According to DFT-PBEsol, SrPbHf2O6 [Imm2] (+2% uniaxial strain along [001], other dimensions held) (remark: without LO-TO splitting) has a top optical phonon of 778 cm-1.